IrPSe (Pca21)
functional: PBE
formation energy: -0.65 eV/atom

cubic CoH6Mg2 (Fm-3m)
functional: r2SCAN
formation energy: -0.24 eV/atom